{"formula": "rock-salt SrO(110)", "sg": "Fm-3m", "case": "film thickness 7.2 Å", "xc": "DFT (r2SCAN)", "electron affinity [eV]": 0.95, "experiment": "SrO (Fm-3m): electron affinity 1 eV"}